{"compound": "initially bare AlN(10-10) surface at HCl coverage of 3.2 nm⁻²", "system": "removal of one surface atom as NH3(g), 0.93 nm² cell", "method": "r²SCAN+rVV10", "remark": "not checked against measurements; an upper bound", "minimum removal energy over the sites sampled, any ligands coming from the surface [eV]": 6.11}